DFT results

crystal & case & method & remark & migration energy of the substitutional sulfur–ruthenium vacancy complex along [2-1-10] [eV] & migration energy of the substitutional sulfur–ruthenium vacancy complex along [01-10] [eV] & sulfur interstitial or interstitialcy migration barrier in the [2-1-10] direction [eV] & sulfur interstitial or interstitialcy migration barrier in the [01-10] direction [eV] \\
\hline
interphase-boundary diffusion of S along coincidence-matched Ru(0001)/Ti-terminated TiN(111) & 16:13 coincidence cell, rotation angle 13.9°, TiN strained by 0.3% and 0.3% & DFT (r2SCAN) & this method missed its lab check; an idealized interface & 2.78 & 2.78 & 1.77 & 1.77 \\